ZrTiSi₄ [F222, orthorhombic] ((001) in-plane biaxial strain of +2.4%, no out-of-plane cell relaxation) was studied in DFT-LDA, where its density of states within about 0.2 eV of the Fermi level equals 0.360 states/eV per atom and its mean in-plane stress, positive in tension equals 7.363 GPa. Within r2SCAN+D3(BJ), titanium(III) oxychloride [Pmmn, orthorhombic] (under biaxial strain of +1.5% in the (001) plane) is found to have a density of states within about 0.2 eV of the Fermi level of 0.540 states/eV per atom, an energy relative to the unstrained cell of 5.096 meV/atom and a mean in-plane stress, positive in tension of 3.291 GPa. CoNi3Si4 [R3] (+3% biaxial strain in the (0001) plane) was studied in DFT (PBE), where its density of states within about 0.2 eV of the Fermi level equals 0.342 states/eV per atom, its energy relative to the unstrained cell equals 17.51 meV/atom and its mean in-plane stress, positive in tension equals 7.788 GPa. A free-standing 2D crystal of TaWTe₄ was studied in WC, where its density of states within about 0.2 eV of the Fermi level equals 0.668 states/eV per atom. Within DFT (PBE), Li2TaNbS6 [R-3] (-1.5% uniaxial strain along [0001], other dimensions held) is found to have a density of states within about 0.2 eV of the Fermi level of 0.051 states/eV per atom. Within DFT (PBE), VWN₂ [R3̄m, rhombohedral] (under 5 GPa) (remark: doubtful) is found to have a density of states within about 0.2 eV of the Fermi level of 0.768 states/eV per atom and a mean Fermi velocity of 3.695 10⁵ m/s. Cu4Al3 [C2/m] (-1% biaxial strain in the (001) plane) was studied in DFT (PBEsol), where its density of states within about 0.2 eV of the Fermi level equals 0.252 states/eV per atom, its energy relative to the unstrained cell equals 1.219 meV/atom and its mean in-plane stress, positive in tension equals -1.821 GPa. zirconium monogermanide [Fm3̄m, cubic] was studied in DFT (PBE), where its density of states within about 0.2 eV of the Fermi level equals 0.255 states/eV per atom and its mean Fermi velocity equals 4.589 10⁵ m/s. NaCl-type cadmium telluride ((001) in-plane biaxial strain of -4.5%, no out-of-plane cell relaxation) was studied in DFT (PBEsol), where its density of states within about 0.2 eV of the Fermi level equals 0.374 states/eV per atom, its mean Fermi velocity equals 6.727 10⁵ m/s, its energy relative to the unstrained cell equals 56.91 meV/atom and its mean in-plane stress, positive in tension equals -8.524 GPa. A free-standing 2D crystal of Hf₂S₂SeTe (ε_biax = -1.2% in plane) was studied in DFT (PBE) (remark: doubtful), where its density of states within about 0.2 eV of the Fermi level equals 0.138 states/eV per atom. Zr₆NiTe₂ [P6̄2m, hexagonal] was studied in DFT-LDA, where its density of states within about 0.2 eV of the Fermi level equals 0.596 states/eV per atom. Within DFT (PBE), TaZr3Si3Ge [Pmm2] is found to have a density of states within about 0.2 eV of the Fermi level of 0.485 states/eV per atom. Within DFT (PBEsol), NiCo₂SiGe [P3m1, trigonal] (shear strain of +6.75% between the [112̄0] and [0001] directions) is found to have a density of states within about 0.2 eV of the Fermi level of 0.761 states/eV per atom, an energy relative to the unstrained cell of 11.81 meV/atom and a shear stress of 4.670 GPa. 2H Cu₃Al martensite was studied in DFT (PBE), where its density of states within about 0.2 eV of the Fermi level equals 0.326 states/eV per atom. InBSb₂ [P4̄m2, tetragonal] was studied in revPBE (remark: doubtful), where its density of states within about 0.2 eV of the Fermi level equals 0.129 states/eV per atom. Ag₂Cu₃NiSn₂ [R3m, rhombohedral] (under 3 GPa) was studied in vdW-DF-cx, where its density of states within about 0.2 eV of the Fermi level equals 0.326 states/eV per atom. Ru₂MoGe₂Si₄ [Cm, monoclinic] was studied in LDA (VWN), where its density of states within about 0.2 eV of the Fermi level equals 0.366 states/eV per atom. rutile tungsten dioxide was studied in RPBE (remark: doubtful), where its density of states within about 0.2 eV of the Fermi level equals 0.287 states/eV per atom. Ca2Au2Pb [P4/mbm] (+2% uniaxial strain along [110], other dimensions held) was studied in DFT (r2SCAN), where its density of states within about 0.2 eV of the Fermi level equals 0.403 states/eV per atom and its uniaxial stress, positive in tension equals 1.649 GPa. TaTiSi₂ [R3̄m, rhombohedral] was studied in DFT (r2SCAN), where its density of states within about 0.2 eV of the Fermi level equals 0.553 states/eV per atom and its mean Fermi velocity equals 4.442 10⁵ m/s. Within DFT (r2SCAN), SrCaRu2O6 [I-42m] is found to have a density of states within about 0.2 eV of the Fermi level of 0.293 states/eV per atom, a spin polarisation near the Fermi level of -92.86 % and a largest spin moment on one atom of 1.457 μB. A free-standing 2D crystal of TaWS₂Se₂ (uniaxial strain of -1.6% in the sheet plane, transverse to the shortest primitive vector) was studied in DFT (PBEsol), where its density of states within about 0.2 eV of the Fermi level equals 0.494 states/eV per atom, its energy relative to the unstrained cell equals 3.201 meV/atom and its uniaxial stress, positive in tension equals -1.834 N/m. Within DFT (r2SCAN), Nb₄AlSiC₂ [Pm, monoclinic] (under 20 GPa) is found to have a density of states within about 0.2 eV of the Fermi level of 0.344 states/eV per atom. Al4C2Ge [R3m] (at 4 GPa) was studied in DFT-LDA, where its density of states within about 0.2 eV of the Fermi level equals 0.361 states/eV per atom. Within DFT-LDA, indium [Im3̄m, cubic] is found to have a density of states within about 0.2 eV of the Fermi level of 0.436 states/eV per atom, a mean Fermi velocity of 15.66 10⁵ m/s, an elastic constant C11 of 49.47 GPa, an elastic constant C12 of 52.24 GPa and an elastic constant C44 of 11.13 GPa. Within r2SCAN+SOC, SrGaAl₂Si [P3̄m1, trigonal] (under uniaxial strain of +1% in the [11̄00] direction) is found to have a density of states within about 0.2 eV of the Fermi level of 0.300 states/eV per atom. TaNbP₂ [P6̄m2, hexagonal] was studied in DFT (r2SCAN), where its density of states within about 0.2 eV of the Fermi level equals 0.164 states/eV per atom. MoVS₄ [P6̄m2, hexagonal] was studied in DFT (PBE), where its density of states within about 0.2 eV of the Fermi level equals 0.238 states/eV per atom, its spin polarisation near the Fermi level equals -45.93 % and its largest spin moment on one atom equals 1.002 μB. HgGeO₃ [R32, rhombohedral] (under 3 GPa) was studied in DFT (PBEsol) (remark: doubtful), where its density of states within about 0.2 eV of the Fermi level equals 0.034 states/eV per atom. Within DFT (PBE), PbSi₂CGe₂ [P3m1, trigonal] is found to have a density of states within about 0.2 eV of the Fermi level of 0.286 states/eV per atom. Within DFT (PBE), TaNb₂N₃ [P3̄m1, trigonal] is found to have a density of states within about 0.2 eV of the Fermi level of 0.458 states/eV per atom. Co₂PdPtCu₄ [P4mm, tetragonal] ((001) in-plane biaxial strain of +1.5%, no out-of-plane cell relaxation) was studied in DFT (PBE), where its density of states within about 0.2 eV of the Fermi level equals 0.776 states/eV per atom, its spin polarisation near the Fermi level equals -53.11 %, its largest spin moment on one atom equals 1.820 μB, its energy relative to the unstrained cell equals 5.916 meV/atom and its mean in-plane stress, positive in tension equals 4.987 GPa.